Simulation summary

When the O 1s core level of Zn2SiO4 (I-42d) is calculated with HSE06, the binding energy relative to the valence band maximum is 527.33 eV.

We ran r2SCAN on the O 1s core level of Ta2W2O11 (R-3m) (reference: IrO2, in space group 136) and found that its binding energy relative to the valence band maximum is 528.11 eV, its binding energy shift ΔE$_{B}$ is -1.89 eV, its core-level shift excluding final-state screening is -3.42 eV and its final-state contribution to the CLS is 1.54 eV.

We ran HSE06 on the 3d5/2 core orbital of molybdenum in wolframite-type magnesium molybdate (P2/c, no. 13) and found that its binding energy relative to the valence band maximum is 228.67 eV.

We ran HSE06 on the 3d5/2 core orbital of indium in Ba$_{3}$In$_{2}$O$_{6}$ (I4/mmm, no. 139) and found that its binding energy relative to the valence band maximum is 439.80 eV.

We ran HSE06 on the 2p3/2 core orbital of sulfur in hafnium trisulfide (P2$_{1}$/m, no. 11) and found that its binding energy relative to the valence band maximum is 160.77 eV.

We ran HSE06 on the 2p3/2 core orbital of gallium in ordered AgGa$_{0.5}$Al$_{0.5}$O$_{2}$ (P$\bar{3}$m1, no. 164) and found that its binding energy relative to the valence band maximum is 1112.53 eV.

When the 3d5/2 core orbital of antimony in Mg$_{3}$Ge$_{6}$Sb$_{8}$ (P4$_{3}$32, no. 212) is calculated with HSE06, the binding energy relative to the valence band maximum is 524.54 eV.

When the 1s core orbital of oxygen in Ba$_{3}$Lu$_{4}$O$_{9}$ (R32, no. 155) (reference: IrO2, in space group 136) is calculated with r2SCAN, the binding energy relative to the valence band maximum is 527.77 eV, the binding energy shift ΔE$_{B}$ is -2.23 eV, the core-level shift excluding final-state screening is -3.73 eV and the final-state contribution to the CLS is 1.50 eV.